Calculated properties

r2SCAN-D4/SMD//B3LYP-D4 gives aqueous-phase scission of the aluminum–oxygen bond in Al(OH)F(H2O)-OAl(OH)2(H2O) (a molecular model for Al2O3) by the HF2⁻ ion (1 M etchant, 3 more waters treated explicitly, bond from the metal to the incoming group forms first) (remark: this method missed its lab check; includes the metal's uptake of water; the metal may hold too few waters; forms with a further bridge, which can be much lower, were left out) a Gibbs energy of the product complex relative to the separated reactants (25 °C) of -67.8 kJ/mol.

ωB97M-V/SMD//B3LYP-D4 gives the fourth intermediate in the aqueous cleavage of the Si-O bond of SiF3-OSi(NH2)3 (a cluster model of silicon oxynitride) by HF2⁻ (3 further explicit waters, etchant at 1 mol/L, associative path; at this point: adduct) a Si-O Wiberg bond order (bond to the leaving group) of 0.69, an intrinsic atomic orbital charge on the central Si of 2.05 e and an intrinsic atomic orbital charge on the leaving O of -1.02 e.

r2SCAN molecular dynamics gives the recoil ejection of AlF from the surface of fluorinated α-Al2O3(1-102), with 8.2 terminal F and 8.2 bridging F per nm² (kick along the outward normal to the group AlF as a whole with ligands that it shared with its neighbours, which has 5 Al-O and 2 F-Al bonds to the surface and whose Al lies 3.19 Å below the highest atom, 1.22 nm² cell at 0 K, one trajectory after a recoil of 21.16 eV) a greatest force pulling the AlF back of 10.47 eV/Å, a rise of the AlF at the greatest force of 0.800 Å, an angle of its flight from the normal (as the AlF3 comes clear) of 36 degrees, a kinetic energy of its lateral motion (as the AlF3 comes clear) of 0.68 eV, a kinetic energy of its rotation and vibration (as the AlF3 comes clear) of 3.13 eV and a kinetic energy of the slab (as the AlF3 comes clear) of 4.42 eV.

r2SCAN gives a La-on-C substitution in 3C-SiC (space group F-43m) a unpaired electrons (charge +5) of 0.0, a unpaired electrons (charge +4) of 1, a unpaired electrons (charge +3) of 0.0, a unpaired electrons (charge +2) of 1, a unpaired electrons (charge +1) of 0.0 and a unpaired electrons (charge 0) of 1.